DFT results

[mBEEF] Nb3Cu (Cmmm): near-Fermi-level density of states (DOS, window half-width ≈ 0.2 eV) = 0.787 states/eV per atom, average v_F = 4.328 10⁵ m/s
[PBEsol] lead cadmium mercury selenide PbCd2Hg2Se5 (I-4m2, #119) (remark: without LO-TO splitting): maximum zone-center phonon frequency (no LO-TO splitting) = 179 cm-1
[MN15-L] In2AlP2As (I-4m2, #119): hole eff. mass (directional harmonic avg.) = 0.240 m0
[SG4] intermetallic Zr4CuGa (I422, #97): mean atomic volume = 19.1 Å3/atom
[HSE06] BaSrPd2Ga2 (P-3m1): bulk modulus B_0 = 43 GPa
[vdW-DF-C09] Cu4In3GaO8 (P-3m1) (remark: doubtful: it includes the strain energy of another functional's geometry): ΔE_f = -1.25 eV/atom
[GFN1-xTB (tight binding)] PbGe8Si3 (P3m1, #156), +2.25% shear, axes [1-100] and [11-20]: total energy per atom referenced to zero strain = 0.890 meV atom⁻¹, shear stress σ_s = 0.594 GPa
[PBEsol] lanthanum iridium boride LaIr2B2 (Fddd, #70): electron-phonon mass enhancement parameter λ = 0.561, mean free path l_e of conduction electrons at room temperature = 4.024 nm